Simulation summary

Calculations on Al1 Cu1 S2 in P3m1 with SevenNet-0 (machine-learned potential) yield a highest Γ-point phonon frequency of the simulation cell of 505.0 cm⁻¹.
With PBEsol, we obtain for Al1 Na1 Te2 in I4/mcm a highest Γ-point phonon frequency of the simulation cell of 334.8 cm⁻¹.
Calculations on Bi1 K2 Li1 in Cmcm with HSE06 yield a highest Γ-point phonon frequency of the simulation cell of 423.4 cm⁻¹.
With PET-MAD-S 1.6+D3(BJ) (machine-learned potential), we obtain for I4 Li2 Na1 Tl1 in Cmmm a highest Γ-point phonon frequency of the simulation cell of 201.7 cm⁻¹.
With MACE-MPA-0+D3(BJ) (machine-learned potential), we obtain for As4 Ga3 In1 in Pm a highest Γ-point phonon frequency of the simulation cell of 259.8 cm⁻¹.
Calculations on Fe1 Lu1 O3 in R3̄c with PBEsol (remark: doubtful) yield a highest Γ-point phonon frequency of the simulation cell of 635.1 cm⁻¹.
With r2SCAN, we obtain for K2BiF6 in P-3m1 a highest Γ-point phonon frequency of the simulation cell of 482.0 cm⁻¹.
Calculations on Se1 Zn1 in P4₂/mnm with HSE06 yield a highest Γ-point phonon frequency of the simulation cell of 225.8 cm⁻¹.
Calculations on P4 Sn1 Tl2 Zn1 in I4̄2m with SOGGA11 yield a highest Γ-point phonon frequency of the simulation cell of 317.8 cm⁻¹.
Calculations on α-BaZrP₂O₈ in C2/m with r2SCAN yield a highest Γ-point phonon frequency of the simulation cell of 1192 cm⁻¹.
With HSE06, we obtain for Ag1 Al1 Se1 Te1 in Cc a highest Γ-point phonon frequency of the simulation cell of 352.5 cm⁻¹.
With PET-OMat-S (machine-learned potential), we obtain for LaRh2In3 in P6/mmm a highest Γ-point phonon frequency of the simulation cell of 235.2 cm⁻¹.
With SevenNet-l3i5 (machine-learned potential), we obtain for Ag1 O6 P3 in P2/m a highest Γ-point phonon frequency of the simulation cell of 867.9 cm⁻¹.
Calculations on Ge1 Li1 Na1 Pb1 S4 in I4̄ with HSE06 yield a highest Γ-point phonon frequency of the simulation cell of 395.9 cm⁻¹.
With r2SCAN, we obtain for La2OTe2 in Ibam a highest Γ-point phonon frequency of the simulation cell of 387.4 cm⁻¹.
With HISS, we obtain for zircon-type LuVO4 in I41/amd a highest Γ-point phonon frequency of the simulation cell of 978.1 cm⁻¹.